With GGA-PBE, we obtain for Ga3P2As in Cc (-3% biaxial strain in the (001) plane, other dimensions held) a directional harmonic mean hole mass ⟨1/m_h*⟩⁻¹ of 0.182 m0, an energy difference ΔE with respect to the unstrained lattice of 24.95 meV/atom and a ⟨σ_∥⟩ (tension positive) of -6.429 GPa.
Calculations on WZrBi2O8 in C2, monoclinic (+1.2% biaxial strain in the (010) plane) with GGA-PBE yield a directional harmonic mean hole mass ⟨1/m_h*⟩⁻¹ of 0.748 m0.